Relaxed structures from a DFT study of these cases:
- an N vacancy with added H near the interface of Si3N4 on the polar faces of GaN
- an N vacancy near the interface of Si3N4 on the polar faces of GaN

They can include metastable forms and reference structures, such as a clean host or a free molecule. Learned potentials proposed many of the starting structures, and made any amorphous part.

A periodic cell (Ga75H22N145Si50), relaxed in r2SCAN:
292
Lattice="11.4786 0 0 -0.4415 11.4701 0 -0.2932 -0.2245 23.9293" pbc="T T T"
H 7.229 10.367 0.009
N 10.152 1.231 0.448
N 0.021 6.626 0.543
N 9.177 4.397 0.679
N 1.671 0.432 0.848
N 6.983 1.967 0.798
N 3.827 2.712 0.839
N 0.752 3.562 0.837
N 6.112 4.977 0.754
N 2.148 8.859 0.83
N 10.525 9.635 0.78
N 4.293 11.092 0.783
N 3.039 5.773 0.862
N 8.285 7.351 0.913
N 5.235 8.078 0.869
N 7.407 10.419 1.001
Ga 8.729 2.494 1.254
Ga 10.119 7.837 1.33
Ga 9.223 10.974 1.318
Ga 0.391 1.68 1.369
Ga 5.678 3.169 1.406
Ga 10.94 4.87 1.415
Ga 7.829 5.546 1.433
Ga 4.735 6.26 1.403
Ga 1.771 7.03 1.361
Ga 0.824 10.183 1.39
Ga 6.514 0.279 1.456
Ga 3.36 0.9 1.457
Ga 2.57 4.083 1.468
Ga 6.971 8.627 1.508
Ga 3.898 9.341 1.487
N 0.341 1.743 3.348
N 8.788 2.495 3.275
N 10.953 4.829 3.336
N 7.85 5.518 3.346
N 1.678 7.093 3.348
N 10.079 7.84 3.298
N 9.209 10.932 3.3
N 6.52 0.198 3.406
N 3.457 0.945 3.408
N 5.636 3.25 3.365
N 2.552 4.002 3.411
N 4.796 6.315 3.373
N 6.963 8.627 3.413
N 3.887 9.369 3.406
N 0.793 10.123 3.367
Ga 8.287 7.319 3.921
Ga 1.666 0.451 3.998
Ga 10.081 1.228 4.006
Ga 7.002 1.996 3.964
Ga 3.883 2.732 4.031
Ga 0.786 3.511 4.013
Ga 9.199 4.261 3.98
Ga 6.077 5.021 4.006
Ga 3.006 5.808 3.984
Ga -0.065 6.597 3.993
Ga 5.205 8.084 4.04
Ga 2.105 8.865 4.025
Ga 10.513 9.639 3.97
Ga 7.443 10.423 3.999
Ga 4.331 11.159 4.058
N 8.228 7.305 5.831
N 7.006 1.986 5.935
N 9.211 4.273 5.935
N 6.078 5.017 5.947
N 2.995 5.813 5.948
N 1.671 0.456 5.968
N 10.09 1.2 5.973
N 3.882 2.743 5.98
N 0.787 3.525 5.972
N -0.086 6.593 5.953
N 5.196 8.095 5.974
N 2.117 8.884 5.97
N 10.511 9.603 5.958
N 7.456 10.405 5.954
N 4.34 11.165 6.002
Ga 9.984 7.813 6.406
Ga 7.847 5.527 6.532
Ga 6.971 8.62 6.541
Ga 6.565 0.205 6.602
Ga 3.436 0.965 6.63
Ga 0.373 1.739 6.641
Ga 8.767 2.484 6.596
Ga 5.658 3.231 6.592
Ga 2.564 4.031 6.608
Ga 10.967 4.816 6.628
Ga 4.763 6.299 6.594
Ga 1.696 7.103 6.609
Ga 3.883 9.379 6.611
Ga 0.801 10.149 6.647
Ga 9.219 10.884 6.646
H 9.472 7.534 7.964
N 8.797 2.486 8.547
N 5.671 3.222 8.542
N 7.846 5.513 8.475
N 4.794 6.292 8.542
N 1.763 7.132 8.543
N 6.986 8.632 8.493
N 3.925 9.381 8.549
N 6.593 0.19 8.563
N 3.473 0.987 8.582
N 0.398 1.775 8.611
N 2.579 4.039 8.565
N 10.991 4.948 8.574
N 0.885 10.212 8.6
N 9.297 10.813 8.603
Ga 9.235 4.314 9.128
Ga 8.211 7.294 9.08
Ga 5.226 8.088 9.14
Ga 10.121 1.181 9.207
Ga 7.02 1.981 9.191
Ga 3.901 2.765 9.223
Ga 0.818 3.589 9.248
Ga 6.107 4.995 9.157
Ga 3.015 5.818 9.208
Ga -0.039 6.878 9.236
Ga 2.174 8.905 9.236
Ga 7.497 10.386 9.197
Ga 4.351 11.161 9.177
Ga 1.731 0.488 9.3
Ga 10.697 9.517 9.377
N 8.4 7.386 10.976
N 10.087 1.246 11.143
N 9.223 4.344 11.051
N 6.167 4.995 11.104
N -0.015 6.632 11.138
N 5.276 8.054 11.075
N 4.309 11.106 11.114
N 7.016 1.966 11.158
N 3.92 2.777 11.179
N 0.846 3.54 11.243
N 3.032 5.815 11.153
N 2.177 8.852 11.198
N 7.469 10.396 11.162
N 1.757 0.454 11.289
N 10.609 9.789 11.437
Ga 6.512 0.156 11.716
Ga 8.799 2.567 11.696
Ga 10.984 4.873 11.668
Ga 7.905 5.626 11.704
Ga 4.824 6.257 11.708
Ga 10.142 7.929 11.746
Ga 7.034 8.592 11.694
Ga 5.696 3.228 11.782
Ga 3.964 9.295 11.761
Ga 3.53 0.984 11.863
Ga 0.374 1.725 11.858
Ga 2.619 4.066 11.928
Ga 1.717 7.066 11.851
Ga 9.166 11.01 11.903
Ga 0.971 10.131 12.059
H 0.218 1.545 13.395
N 6.12 -0.026 13.544
H 3.861 1.149 13.457
N 8.959 2.948 13.552
N 10.81 5.193 13.603
N 8.101 5.774 13.619
N 5.029 6.098 13.603
N 10.011 7.81 13.643
N 7.006 8.268 13.58
N 2.96 4.273 13.805
N 1.425 7.132 13.768
N 4.084 8.677 13.752
N 9.035 -0.003 13.949
N 5.593 3.139 13.862
H -0.002 4.526 14.021
N 1.613 9.823 13.987
H 6.562 3.382 14.099
Si 9.165 4.569 14.083
H 4.293 9.614 14.133
Si 8.42 7.413 14.153
Si 5.516 7.604 14.194
Si -0.2 6.831 14.275
Si 4.569 4.644 14.357
H 0.455 2.654 14.459
Si 2.41 8.337 14.501
H 9.334 10.968 14.495
Si 5.581 1.312 14.552
Si 6.969 11.174 14.626
Si 8.835 1.714 14.716
N 0.561 3.389 15.165
N 7.249 1.372 15.272
Si 2.184 3.898 15.273
Si 0.911 10.592 15.27
N 1.525 0.8 15.511
N 10.683 10.632 15.686
N 3.378 2.727 15.848
N 9.207 4.322 15.751
N 4.658 0.439 15.902
N 10.098 1.829 15.917
N 5.708 7.641 15.907
N 8.478 7.849 15.861
N 6.601 10.165 15.93
N -0.376 6.781 16.025
N 4.72 4.823 16.089
Si 10.618 3.452 16.179
N 2.821 8.033 16.186
Si -0.1 0.796 16.285
Si 3.027 1.166 16.282
H 9.049 5.112 16.363
N 1.962 5.246 16.405
Si 7.051 8.58 16.447
Si 9.815 7.576 16.903
Si 4.393 7.917 16.91
N 1.302 10.023 16.913
Si 5.279 10.855 16.919
Si 4.548 3.33 16.981
H 6.423 2.041 17.058
Si 3.459 5.384 17.206
Si 0.509 5.742 17.16
Si -0.353 10.189 17.308
N 4.264 9.566 17.542
N 11.077 4.2 17.619
Si 2.526 9.158 17.614
N 5.702 2.345 17.719
H 6.817 6.033 17.837
N 2.598 1.341 17.93
N 10.312 8.906 17.948
N -0.14 0.308 18.01
N 9.403 6.425 18.093
N 4.081 6.685 18.108
N 6.863 0.109 18.177
N 3.506 3.99 18.2
N 7.095 8.755 18.159
H 2.05 0.6 18.34
H 8.748 2.126 18.649
N 0.612 6.735 18.598
Si 7.932 5.98 18.796
Si 2.676 2.721 18.935
Si 7.378 10.349 18.886
N 9.645 2.193 19.126
Si 10.065 3.874 19.056
Si 5.92 1.262 19.152
N 8.358 4.414 19.338
N 2.117 8.837 19.346
Si 10.365 0.673 19.423
Si 10.572 6.5 19.378
N 8.984 10.659 19.51
Si 6.506 8.114 19.724
Si 10.116 9.284 19.65
Si 4.284 6.265 19.831
Si 1.612 7.256 19.95
N 4.981 -0.077 19.956
N 1.301 3.016 19.966
N 3.814 2.288 20.121
N 10.931 4.965 20.082
N 5.433 4.889 20.172
N 7.502 6.848 20.25
N 2.572 5.848 20.279
N 9.904 7.759 20.324
N 4.9 7.912 20.281
N 6.643 9.743 20.322
N 6.402 2.461 20.371
Si 7.116 4.026 20.437
N 2.145 0.308 20.512
Si 1.128 4.641 20.616
N -0.023 9.876 20.606
Si 1.722 10.053 20.59
Si 3.779 0.73 20.797
Si 4.897 3.354 20.755
Si 4.784 9.727 20.808
N 10.991 0.924 21.139
Si 1.132 1.586 21.055
H -0.383 10.691 21.12
Si 8.696 7.359 21.472
H 0.169 8.222 21.528
N 0.709 7.357 21.57
N 3.141 9.867 21.684
Si 7.263 10.081 21.92
N 8.365 0.274 22.148
N 7.36 4.292 22.175
N 0.774 4.818 22.326
N 8.207 8.733 22.324
N 4.51 3.629 22.411
N 9.546 6.014 22.363
N 5.532 10.14 22.41
H 7.563 0.815 22.494
N 4.078 0.933 22.475
Si 9.803 1.25 22.501
N 1.672 2.29 22.54
N 10.119 3.024 22.518
H 5.493 6.115 22.557
Si -0.164 6.226 22.649
Si 8.967 4.384 22.834
Si 5.778 4.716 22.935
Si 3.423 2.398 23.047
Si 0.377 3.341 23.044
Si 4.051 10.822 22.962
H 1.91 8.635 23.737
H 10.162 9.401 23.688
H 7.946 7.276 23.83
H 4.96 7.903 23.777

A periodic cell (Ga75H22N145Si50, charge +1, net moment 1 μB), relaxed in r2SCAN:
292
Lattice="11.4786 0 0 -0.4415 11.4701 0 -0.2932 -0.2245 23.9293" pbc="T T T"
H 7.238 10.329 0.018
N 10.155 1.226 0.447
N 0.025 6.622 0.546
N 9.179 4.395 0.683
N 6.987 1.962 0.802
N 3.831 2.708 0.839
N 0.756 3.558 0.837
N 6.12 4.975 0.759
N 2.155 8.854 0.831
N 10.529 9.629 0.785
N 4.296 11.088 0.782
N 1.677 0.426 0.851
N 3.047 5.769 0.869
N 8.292 7.348 0.924
N 5.248 8.075 0.881
N 7.411 10.407 1.01
Ga 8.733 2.49 1.244
Ga 10.124 7.832 1.334
Ga 9.226 10.969 1.313
Ga 6.519 0.271 1.446
Ga 0.394 1.674 1.358
Ga 5.682 3.166 1.4
Ga 10.944 4.865 1.41
Ga 7.835 5.546 1.441
Ga 4.744 6.257 1.401
Ga 1.776 7.025 1.356
Ga 0.83 10.177 1.385
Ga 3.366 0.896 1.451
Ga 2.575 4.077 1.461
Ga 6.982 8.617 1.53
Ga 3.905 9.336 1.485
N 0.346 1.733 3.342
N 8.791 2.489 3.272
N 10.959 4.819 3.336
N 10.089 7.834 3.31
N 9.214 10.925 3.304
N 6.525 0.189 3.403
N 3.462 0.939 3.407
N 5.642 3.247 3.365
N 2.56 3.994 3.408
N 7.86 5.524 3.363
N 4.805 6.311 3.377
N 1.685 7.086 3.35
N 6.98 8.614 3.44
N 3.895 9.361 3.408
N 0.797 10.114 3.369
Ga 1.672 0.443 3.986
Ga 10.085 1.224 3.994
Ga 7.005 1.988 3.952
Ga 3.89 2.725 4.022
Ga 0.795 3.498 3.994
Ga 9.202 4.252 3.969
Ga 6.084 5.016 4.003
Ga 3.016 5.798 3.97
Ga -0.056 6.586 3.983
Ga 8.31 7.316 3.953
Ga 5.212 8.079 4.041
Ga 2.112 8.859 4.016
Ga 10.518 9.634 3.968
Ga 7.448 10.422 3.997
Ga 4.336 11.152 4.052
N 7.004 1.979 5.93
N 9.21 4.261 5.929
N 6.091 5.015 5.949
N 3.008 5.801 5.943
N 8.274 7.311 5.895
N 1.675 0.442 5.966
N 10.092 1.199 5.967
N 3.889 2.734 5.976
N 0.8 3.502 5.958
N -0.072 6.566 5.953
N 5.208 8.091 5.981
N 2.12 8.875 5.971
N 10.512 9.598 5.971
N 7.457 10.405 5.957
N 4.34 11.155 6
Ga 10.033 7.805 6.434
Ga 7.857 5.519 6.532
Ga 6.98 8.624 6.544
Ga 6.559 0.201 6.596
Ga 3.439 0.957 6.619
Ga 0.376 1.722 6.627
Ga 8.761 2.474 6.582
Ga 5.662 3.227 6.583
Ga 2.571 4.018 6.594
Ga 10.972 4.775 6.583
Ga 4.774 6.294 6.584
Ga 1.71 7.088 6.574
Ga 3.886 9.372 6.607
Ga 0.801 10.14 6.635
Ga 9.215 10.89 6.631
H 9.772 7.533 8.158
N 8.772 2.49 8.537
N 5.669 3.227 8.537
N 10.989 4.833 8.543
N 7.862 5.53 8.476
N 4.792 6.293 8.536
N 1.726 7.117 8.524
N 7.009 8.632 8.496
N 3.902 9.364 8.549
N 6.57 0.186 8.562
N 3.463 0.975 8.576
N 0.393 1.741 8.604
N 2.578 4.029 8.558
N 0.846 10.179 8.604
N 9.254 10.873 8.597
Ga 9.207 4.293 9.13
Ga 8.221 7.298 9.099
Ga 5.228 8.088 9.137
Ga 10.097 1.224 9.211
Ga 7.001 1.976 9.19
Ga 3.904 2.755 9.219
Ga 6.109 4.998 9.155
Ga 3.032 5.801 9.201
Ga 0.053 6.562 9.207
Ga 2.149 8.888 9.244
Ga 7.471 10.4 9.206
Ga 4.335 11.149 9.179
Ga 1.733 0.475 9.299
Ga 0.842 3.519 9.252
Ga 10.632 9.748 9.444
N 9.21 4.349 11.047
N 8.389 7.394 10.984
N 10.072 1.257 11.146
N 6.158 4.998 11.101
N 3.015 5.817 11.142
N -0.049 6.643 11.081
N 5.267 8.056 11.068
N 4.293 11.104 11.113
N 7.003 1.97 11.155
N 3.91 2.776 11.171
N 0.837 3.541 11.241
N 2.16 8.852 11.195
N 7.455 10.406 11.169
N 1.742 0.451 11.277
N 10.59 9.816 11.447
Ga 6.49 0.164 11.722
Ga 8.779 2.574 11.704
Ga 10.964 4.863 11.677
Ga 7.89 5.63 11.712
Ga 4.813 6.261 11.708
Ga 10.119 7.945 11.733
Ga 7.018 8.601 11.698
Ga 5.682 3.229 11.785
Ga 1.704 7.072 11.84
Ga 3.955 9.295 11.761
Ga 3.514 0.984 11.87
Ga 0.363 1.721 11.864
Ga 2.615 4.064 11.932
Ga 9.129 11.039 11.943
Ga 0.975 10.139 12.078
H 3.787 1.134 13.45
H 0.217 1.53 13.398
N 6.114 -0.001 13.55
N 8.953 2.957 13.552
N 10.806 5.202 13.593
N 8.096 5.781 13.619
N 5.024 6.103 13.598
N 10.007 7.816 13.624
N 7 8.274 13.576
N 1.413 7.138 13.746
N 4.077 8.683 13.743
N 2.957 4.282 13.8
N 5.588 3.141 13.862
N 9.035 0.001 13.951
H -0.006 4.535 14.02
N 1.601 9.826 13.982
H 6.558 3.388 14.093
Si 9.158 4.577 14.087
H 4.283 9.618 14.132
Si 8.415 7.422 14.151
Si 5.51 7.609 14.195
Si -0.208 6.841 14.273
Si 4.564 4.651 14.36
H 0.454 2.657 14.459
Si 2.404 8.338 14.496
H 9.334 10.976 14.506
Si 5.597 1.329 14.579
Si 6.965 11.181 14.631
Si 8.838 1.726 14.724
N 0.557 3.402 15.152
N 7.258 1.38 15.284
Si 2.182 3.905 15.271
Si 0.905 10.599 15.27
N 1.524 0.807 15.509
N 10.678 10.639 15.682
N 3.377 2.735 15.843
N 9.209 4.33 15.751
N 4.66 0.451 15.903
N 10.103 1.837 15.914
N 5.705 7.647 15.903
N 8.478 7.859 15.854
N 6.596 10.17 15.928
N -0.38 6.788 16.017
N 4.716 4.83 16.088
Si 10.621 3.46 16.179
N 2.816 8.036 16.175
Si -0.099 0.801 16.29
Si 3.025 1.174 16.281
H 9.045 5.113 16.37
N 1.959 5.255 16.398
Si 7.048 8.585 16.447
Si 9.811 7.581 16.903
Si 4.388 7.921 16.906
N 1.296 10.023 16.905
Si 5.276 10.86 16.924
Si 4.545 3.337 16.983
H 6.431 2.057 17.07
Si 3.454 5.39 17.206
Si 0.508 5.749 17.159
Si -0.359 10.192 17.307
N 4.257 9.57 17.534
N 11.08 4.206 17.618
Si 2.52 9.161 17.613
N 5.699 2.354 17.722
H 6.815 6.037 17.837
N 2.596 1.348 17.927
N 10.307 8.91 17.945
N -0.141 0.311 18.008
N 9.401 6.428 18.088
N 4.075 6.691 18.104
N 6.858 0.113 18.175
N 3.5 3.996 18.197
N 7.092 8.76 18.156
H 2.055 0.604 18.341
N 0.609 6.743 18.593
H 8.74 2.133 18.667
Si 7.93 5.982 18.796
Si 2.675 2.725 18.937
Si 7.376 10.353 18.886
N 9.647 2.198 19.123
Si 10.065 3.878 19.057
Si 5.916 1.266 19.155
N 8.359 4.417 19.338
N 2.114 8.841 19.342
Si 10.364 0.677 19.423
Si 10.57 6.504 19.376
N 8.983 10.663 19.507
Si 6.505 8.116 19.723
Si 10.113 9.288 19.651
Si 4.282 6.268 19.83
Si 1.61 7.26 19.948
N 4.98 -0.077 19.955
N 1.301 3.019 19.967
N 3.817 2.29 20.119
N 10.932 4.97 20.08
N 5.431 4.892 20.171
N 7.501 6.851 20.249
N 2.57 5.851 20.275
N 9.901 7.761 20.322
N 4.898 7.915 20.278
N 6.643 9.745 20.322
N 6.404 2.464 20.373
Si 7.117 4.029 20.437
N 2.145 0.31 20.508
Si 1.129 4.645 20.616
N -0.024 9.879 20.604
Si 1.721 10.055 20.588
Si 3.778 0.731 20.796
Si 4.898 3.357 20.757
Si 4.783 9.726 20.808
N 10.991 0.927 21.138
Si 1.132 1.588 21.054
H -0.384 10.693 21.119
Si 8.695 7.362 21.473
H 0.167 8.225 21.527
N 0.707 7.36 21.568
N 3.139 9.867 21.683
Si 7.262 10.083 21.92
N 8.364 0.275 22.147
N 7.361 4.295 22.176
N 0.775 4.82 22.326
N 8.206 8.735 22.329
N 4.512 3.629 22.414
N 9.546 6.016 22.366
N 5.532 10.138 22.411
H 7.56 0.82 22.481
N 4.078 0.932 22.474
Si 9.803 1.25 22.495
N 1.673 2.289 22.541
N 10.119 3.024 22.521
H 5.492 6.117 22.564
Si -0.164 6.228 22.646
Si 8.967 4.386 22.834
Si 5.781 4.718 22.936
Si 3.425 2.397 23.044
Si 0.379 3.342 23.042
Si 4.051 10.82 22.959
H 1.917 8.631 23.738
H 10.164 9.391 23.692
H 7.95 7.278 23.841
H 4.985 7.905 23.79

A periodic cell (Ga75H22N145Si50, charge +1, net moment 1 μB), relaxed in r2SCAN:
292
Lattice="11.4786 0 0 -0.4415 11.4701 0 -0.2932 -0.2245 23.9293" pbc="T T T"
H 7.242 10.323 0.018
N 10.152 1.224 0.446
N 0.022 6.621 0.544
N 9.176 4.394 0.682
N 6.984 1.959 0.799
N 3.828 2.706 0.837
N 0.753 3.557 0.835
N 6.117 4.973 0.758
N 2.151 8.852 0.833
N 10.527 9.627 0.785
N 4.293 11.086 0.78
N 1.673 0.422 0.852
N 3.043 5.769 0.868
N 8.29 7.346 0.922
N 5.247 8.074 0.881
N 7.41 10.404 1.01
Ga 8.731 2.487 1.242
Ga 10.122 7.83 1.333
Ga 9.225 10.966 1.317
Ga 6.517 0.268 1.444
Ga 3.363 0.894 1.45
Ga 0.392 1.672 1.357
Ga 5.68 3.163 1.397
Ga 10.941 4.864 1.409
Ga 7.832 5.545 1.44
Ga 4.741 6.255 1.4
Ga 1.772 7.023 1.358
Ga 0.826 10.174 1.389
Ga 2.572 4.075 1.458
Ga 6.981 8.614 1.534
Ga 3.902 9.334 1.484
N 0.344 1.73 3.341
N 8.789 2.485 3.269
N 10.956 4.819 3.335
N 10.087 7.831 3.308
N 9.214 10.919 3.307
N 6.523 0.186 3.4
N 3.46 0.936 3.405
N 5.639 3.245 3.362
N 2.557 3.993 3.405
N 7.858 5.524 3.363
N 4.801 6.309 3.376
N 1.679 7.084 3.353
N 6.98 8.61 3.443
N 3.892 9.358 3.407
N 0.792 10.111 3.374
Ga 7.002 1.986 3.949
Ga 1.669 0.44 3.985
Ga 10.083 1.221 3.993
Ga 3.887 2.723 4.019
Ga 0.793 3.497 3.991
Ga 9.199 4.249 3.965
Ga 6.081 5.014 4
Ga 3.011 5.797 3.969
Ga -0.064 6.587 3.991
Ga 8.316 7.315 3.959
Ga 5.21 8.076 4.04
Ga 2.109 8.857 4.018
Ga 10.514 9.623 3.981
Ga 7.446 10.419 3.997
Ga 4.333 11.15 4.049
N 7 1.976 5.926
N 9.206 4.255 5.924
N 6.085 5.013 5.945
N 3.003 5.801 5.943
N 8.27 7.306 5.903
N 1.673 0.439 5.965
N 10.089 1.194 5.966
N 3.886 2.733 5.973
N 0.798 3.499 5.955
N -0.08 6.564 5.959
N 5.205 8.089 5.98
N 2.117 8.873 5.973
N 10.509 9.584 5.985
N 7.454 10.404 5.958
N 4.338 11.153 5.998
Ga 7.853 5.512 6.527
Ga 10.02 7.79 6.52
Ga 6.977 8.622 6.544
Ga 6.556 0.2 6.593
Ga 3.438 0.957 6.614
Ga 0.374 1.72 6.623
Ga 8.757 2.471 6.576
Ga 5.658 3.226 6.58
Ga 2.567 4.017 6.591
Ga 10.967 4.77 6.576
Ga 4.769 6.292 6.581
Ga 1.702 7.086 6.575
Ga 3.883 9.37 6.605
Ga 0.797 10.138 6.633
Ga 9.214 10.884 6.626
N 8.765 2.488 8.532
N 5.668 3.228 8.533
N 10.984 4.814 8.536
N 7.858 5.521 8.469
N 4.785 6.293 8.534
N 1.71 7.116 8.526
N 7.008 8.632 8.495
N 3.901 9.362 8.547
N 6.568 0.186 8.559
N 3.468 0.98 8.572
N 0.392 1.739 8.602
N 2.575 4.029 8.555
N 0.855 10.192 8.607
N 9.248 10.883 8.598
Ga 9.201 4.289 9.123
Ga 8.259 7.298 9.056
Ga 5.228 8.084 9.135
H 10.505 8.207 9.086
Ga 10.091 1.237 9.207
Ga 6.996 1.976 9.187
Ga 3.904 2.76 9.216
Ga 0.842 3.516 9.25
Ga 6.104 5.001 9.153
Ga 3.021 5.804 9.197
Ga 0.022 6.555 9.18
Ga 2.149 8.885 9.239
Ga 7.464 10.398 9.203
Ga 4.334 11.148 9.175
Ga 1.745 0.485 9.295
Ga 10.646 9.845 9.449
N 9.209 4.347 11.04
N 8.394 7.397 10.961
N 10.07 1.255 11.142
N 6.156 4.998 11.097
N 3.012 5.816 11.138
N -0.053 6.643 11.066
N 5.264 8.053 11.065
N 4.29 11.103 11.11
N 7.001 1.969 11.152
N 3.909 2.775 11.169
N 0.836 3.54 11.239
N 2.157 8.85 11.19
N 7.451 10.404 11.164
N 1.739 0.45 11.275
N 10.584 9.806 11.422
Ga 6.487 0.163 11.719
Ga 8.777 2.574 11.699
Ga 10.964 4.867 11.668
Ga 7.893 5.636 11.696
Ga 4.809 6.259 11.704
Ga 10.115 7.933 11.736
Ga 7.02 8.594 11.685
Ga 5.681 3.23 11.782
Ga 1.696 7.068 11.83
Ga 3.953 9.292 11.757
Ga 3.512 0.984 11.869
Ga 0.361 1.722 11.862
Ga 2.614 4.064 11.929
Ga 9.122 11.037 11.938
Ga 0.975 10.135 12.07
H 3.782 1.132 13.448
H 0.21 1.522 13.395
N 6.113 -0.002 13.546
N 8.953 2.956 13.547
N 10.805 5.204 13.585
N 8.098 5.783 13.606
N 5.021 6.102 13.594
N 10.006 7.821 13.623
N 6.998 8.273 13.567
N 1.41 7.137 13.739
N 4.074 8.683 13.738
N 2.956 4.281 13.797
N 9.036 -0.003 13.943
N 5.587 3.14 13.86
H -0.007 4.537 14.012
N 1.593 9.824 13.975
H 6.558 3.389 14.09
Si 9.158 4.578 14.078
Si 8.412 7.423 14.146
H 4.279 9.618 14.126
Si 5.508 7.609 14.188
Si -0.209 6.84 14.269
Si 4.562 4.651 14.357
H 0.452 2.656 14.455
Si 2.401 8.337 14.489
H 9.334 10.973 14.501
Si 5.598 1.329 14.576
Si 6.964 11.179 14.625
Si 8.838 1.726 14.718
N 0.554 3.402 15.147
N 7.259 1.378 15.278
Si 2.179 3.905 15.267
Si 0.902 10.598 15.265
N 1.522 0.805 15.505
N 9.207 4.332 15.742
N 10.674 10.64 15.678
N 3.374 2.735 15.84
N 8.474 7.857 15.849
N 4.659 0.452 15.899
N 10.102 1.837 15.909
N 5.702 7.648 15.897
N 6.596 10.169 15.923
N -0.383 6.788 16.013
N 4.714 4.83 16.085
Si 10.618 3.461 16.173
N 2.813 8.036 16.168
Si -0.101 0.802 16.287
Si 3.024 1.174 16.278
H 9.042 5.114 16.363
N 1.956 5.254 16.394
Si 7.045 8.584 16.443
Si 9.808 7.58 16.899
Si 4.385 7.921 16.9
N 1.292 10.02 16.899
Si 5.275 10.859 16.92
Si 4.543 3.336 16.98
H 6.429 2.058 17.068
Si 3.451 5.389 17.202
Si 0.505 5.748 17.155
Si -0.362 10.191 17.302
N 4.254 9.57 17.528
N 11.076 4.206 17.613
Si 2.517 9.16 17.607
N 5.697 2.353 17.719
H 6.812 6.036 17.833
N 2.595 1.347 17.923
N 10.303 8.909 17.94
N -0.143 0.31 18.004
N 9.398 6.426 18.084
N 4.071 6.692 18.099
N 6.855 0.112 18.172
N 3.497 3.995 18.194
N 7.089 8.759 18.152
H 2.055 0.603 18.339
N 0.606 6.742 18.589
H 8.737 2.132 18.665
Si 7.927 5.981 18.792
Si 2.673 2.724 18.934
Si 7.373 10.353 18.883
N 9.645 2.197 19.119
Si 10.063 3.877 19.053
Si 5.912 1.265 19.153
N 8.356 4.416 19.334
N 2.112 8.84 19.337
Si 10.362 0.676 19.42
Si 10.567 6.503 19.372
N 8.98 10.663 19.503
Si 10.11 9.286 19.646
Si 6.503 8.115 19.719
Si 4.279 6.267 19.826
Si 1.607 7.259 19.944
N 4.978 -0.078 19.951
N 1.299 3.018 19.964
N 3.816 2.288 20.115
N 10.93 4.968 20.076
N 5.428 4.891 20.168
N 7.498 6.85 20.245
N 2.567 5.851 20.271
N 9.898 7.76 20.318
N 4.895 7.914 20.274
N 6.641 9.744 20.318
N 6.402 2.463 20.37
Si 7.114 4.029 20.434
N 2.142 0.309 20.505
Si 1.126 4.644 20.613
N -0.027 9.878 20.598
Si 1.718 10.054 20.584
Si 3.776 0.729 20.793
Si 4.895 3.356 20.754
Si 4.78 9.725 20.805
N 10.988 0.926 21.135
Si 1.129 1.587 21.052
H -0.387 10.691 21.115
Si 8.692 7.361 21.47
H 0.163 8.223 21.524
N 0.704 7.358 21.565
N 3.136 9.866 21.679
Si 7.259 10.082 21.918
N 8.361 0.274 22.145
N 7.358 4.294 22.174
N 0.772 4.819 22.323
N 8.204 8.734 22.325
N 4.509 3.628 22.411
N 9.544 6.015 22.363
N 5.529 10.136 22.408
H 7.558 0.818 22.482
N 4.075 0.93 22.472
Si 9.8 1.248 22.494
N 1.67 2.287 22.538
N 10.116 3.022 22.519
H 5.487 6.116 22.563
Si -0.166 6.226 22.645
Si 8.964 4.385 22.832
Si 5.779 4.716 22.935
Si 3.422 2.396 23.042
Si 0.376 3.34 23.04
Si 4.048 10.818 22.956
H 1.911 8.63 23.74
H 10.164 9.392 23.692
H 7.946 7.276 23.839
H 4.987 7.905 23.791
